Computed values

crystal & system & method & remark & result \\
\hline
N2H4* + Cl* → NH2NH* + HCl* on Mo(110) (5.3 Cl/nm² precoverage) & in-plane cell area 1.12 nm² & harmonic transition-state theory on optB88-vdW//rev-vdW-DF2 & the same calculation in rev-vdW-DF2 missed its lab check on clean surfaces' barriers; the layer rearranges into a higher form than its reference, and a lower one may exist & log10 of the forward rate constant in s⁻¹ (200 °C, per site at unit coverages) 1.1; log10 of the forward rate constant in s⁻¹ (300 °C, per site at unit coverages) 3.3; log10 of the forward rate constant in s⁻¹ (400 °C, per site at unit coverages) 4.9 \\
the reaction Al(CH3CH(CH2)CH3)Br* → Al(CH3CH(CH2)CH3)* + Br* on Al/Sc-terminated Al3Sc(111) & - & harmonic transition-state theory on optB88-vdW//rev-vdW-DF2 & the same calculation in rev-vdW-DF2 missed its lab check on barriers & log10 of the forward rate constant in s⁻¹ (200 °C) 11.5; log10 of the forward rate constant in s⁻¹ (300 °C) 11.7; log10 of the forward rate constant in s⁻¹ (400 °C) 11.8; log10 of the backward rate constant in s⁻¹ (300 °C, per site at unit coverages) 11.4 \\
cyclo[CH2CH2CH2CH2CHCH]* + * → cyclo[CH2CH2CH2CHCHCH]* + H* over Ir(111) & - & harmonic transition-state theory on rev-vdW-DF2 & this method missed its lab check on barriers & log10 of the forward rate constant in s⁻¹ (200 °C) 10.3; log10 of the forward rate constant in s⁻¹ (300 °C) 10.9; log10 of the forward rate constant in s⁻¹ (400 °C) 11.3; log10 of the backward rate constant in s⁻¹ (300 °C, per site at unit coverages) 4.8; log10 of the reaction probability per collision from the gas (300 °C) 0.0 \\
N2H4* + O* → NH2NH* + OH* on Ru(0001) (11.8 O/nm² precoverage) & in-plane cell area 1.02 nm² & harmonic transition-state theory on RPBE//rev-vdW-DF2 & the barrier may be too low, as DFT didn't follow the whole path & log10 of the forward rate constant in s⁻¹ (200 °C, per site at unit coverages) 3.7; log10 of the forward rate constant in s⁻¹ (300 °C, per site at unit coverages) 5.2; log10 of the forward rate constant in s⁻¹ (400 °C, per site at unit coverages) 6.4; log10 of the backward rate constant in s⁻¹ (300 °C, per site at unit coverages) 5.2 \\
fragmentation of cyclo[CH(SiI)CHCHCHCH] into cyclopentadienyl and SiI (all species adsorbed) on the Si-terminated (10-11) plane of MoSi2 in its hexagonal phase & - & harmonic transition-state theory on r2SCAN+rVV10//rev-vdW-DF2 & the same calculation in rev-vdW-DF2 missed its lab check on barriers; the surface itself rearranges & log10 of the forward rate constant in s⁻¹ (200 °C) 1.9; log10 of the forward rate constant in s⁻¹ (300 °C) 3.9; log10 of the forward rate constant in s⁻¹ (400 °C) 5.4; log10 of the backward rate constant in s⁻¹ (300 °C, per site at unit coverages) 6.8 \\
COOH(ads) → COH(ads) + O(ads) on the W(110) surface & - & harmonic transition-state theory on rev-vdW-DF2 & this method missed its lab check on barriers & log10 of the forward rate constant in s⁻¹ (200 °C) 11.3; log10 of the forward rate constant in s⁻¹ (300 °C) 11.6; log10 of the forward rate constant in s⁻¹ (400 °C) 11.9; log10 of the backward rate constant in s⁻¹ (300 °C, per site at unit coverages) -3.6 \\
C2* decomposition to 2 C* over NiSi(111) with mixed Ni–Si termination & - & harmonic transition-state theory on r2SCAN+rVV10//rev-vdW-DF2 & the same calculation in rev-vdW-DF2 missed its lab check on barriers & log10 of the forward rate constant in s⁻¹ (200 °C) -9.0; log10 of the forward rate constant in s⁻¹ (300 °C) -5.1; log10 of the forward rate constant in s⁻¹ (400 °C) -2.3 \\
reaction Rh(cod)(Cp)* → Rh(cyclo[CCHCHCHCH])(cod)* + H* on Rh(111) precovered with 1.3 (Cp) per nm² & 1.57 nm² cell, cod: 1,5-cyclooctadiene & harmonic transition-state theory on optB88-vdW//rev-vdW-DF2 & the same calculation in rev-vdW-DF2 missed its lab check on clean surfaces' barriers; may be too fast, as any rise to the separated fragments isn't counted & log10 of the forward rate constant in s⁻¹ (200 °C) 12.1; log10 of the forward rate constant in s⁻¹ (300 °C) 12.2; log10 of the forward rate constant in s⁻¹ (400 °C) 12.3 \\
TiSi2(131) surface step CHNH(ad) → HCN(ad) + H(ad) (Strukturbericht C54, Si/Ti-terminated, cell edges a < b < c) & - & harmonic transition-state theory on optB88-vdW//rev-vdW-DF2 & the same calculation in rev-vdW-DF2 missed its lab check on barriers & log10 of the forward rate constant in s⁻¹ (200 °C) 3.5; log10 of the forward rate constant in s⁻¹ (300 °C) 5.2; log10 of the forward rate constant in s⁻¹ (400 °C) 6.4 \\
dissociation step Mo(HCl)NCl4(ad) → MoNCl4(ad) + HCl(ad) on β-Mo2N(001) with mixed Mo/N termination & - & harmonic transition-state theory on RPBE//rev-vdW-DF2 & only an estimate, as no saddle converged & log10 of the forward rate constant in s⁻¹ (200 °C) 13.0; log10 of the forward rate constant in s⁻¹ (300 °C) 13.1; log10 of the forward rate constant in s⁻¹ (400 °C) 13.1; log10 of the backward rate constant in s⁻¹ (300 °C, per site at unit coverages) 5.0 \\
splitting of adsorbed NH2NH into adsorbed NH2N and one hydrogen adatom on the nitrogen-terminated (10-11) plane of epsilon-phase TaN & - & harmonic transition-state theory on rev-vdW-DF2 & this method missed its lab check on barriers & log10 of the forward rate constant in s⁻¹ (200 °C) 5.4; log10 of the forward rate constant in s⁻¹ (300 °C) 6.8; log10 of the forward rate constant in s⁻¹ (400 °C) 7.7; log10 of the backward rate constant in s⁻¹ (300 °C, per site at unit coverages) -1.4 \\
reaction Co(iPr-dad)* → Co* + iPr-dad* on Al/Co-terminated CoAl(110) & iPr-dad: 1,4-diisopropyl-1,4-diazabutadiene & harmonic transition-state theory on r2SCAN+rVV10//rev-vdW-DF2 & the same calculation in rev-vdW-DF2 missed its lab check on barriers; the energy of spin polarization is rev-vdW-DF2's; the program warned about an electronic state; may be too high, as its change with spin is borrowed; DFT didn't follow the whole path; the slab's lower magnetic state isn't used & log10 of the forward rate constant in s⁻¹ (200 °C) 0.1; log10 of the forward rate constant in s⁻¹ (300 °C) 2.4; log10 of the forward rate constant in s⁻¹ (400 °C) 4.0; log10 of the backward rate constant in s⁻¹ (300 °C, per site at unit coverages) 0.7 \\